DFT results

At the transition-state theory on r²SCAN+rVV10 level, the reaction Mo(NtBu)2(NMe2)2 → Mo(NtBu)(NMe2)2* + NtBu* (Mo(NtBu)2(NMe2)2 = bis(tert-butylimido)bis(dimethylamido)molybdenum) at a full inhibitor layer of butanethiol (bound by BuSH → C4H9* + S* + ½ H2; 2.7 per nm²) on bare W(110) (1.48 nm² cell, gas at 10 Pa) (remark: not checked against measurements; from a constrained structure, not a true saddle; the inhibitors move aside, over an unknown barrier; the product can fall back, so it assumes a further step that takes 1 s; with estimated vibrations) shows a log10 of the net rate per site in s⁻¹ at 150 °C, ignoring competing reactions of -31.8, a log10 of the net rate per site in s⁻¹ at 250 °C, ignoring competing reactions of -29.5 and a log10 of the net rate per site in s⁻¹ at 350 °C, ignoring competing reactions of -27.9.
According to transition-state theory on rev-vdW-DF2//r²SCAN+rVV10, the reaction [C2H3O2]* + MoOCl4 → Cl* + [C2H3O2]MoOCl3 at a full inhibitor layer of acetic acid (bound by AcOH + OH* → C2H3O2* + H2O; 3.4 per nm²), less one molecule per cell, on a-SiO$_2$ with a surface OH coverage of 4.1 per nm² (1.45 nm² supercell, gas pressure 10 Pa) (remark: not checked against measurements; from a constrained structure, not a true saddle; one patch of a glass that a learned potential made; the slab has a lower form; with estimated vibrations) has a log10 of the net rate per site in s⁻¹ at 250 °C, ignoring competing reactions of -10.8, a log10 of the net rate per site in s⁻¹ at 400 °C, ignoring competing reactions of -8.5 and a log10 of the net rate per site in s⁻¹ at 550 °C, ignoring competing reactions of -7.0.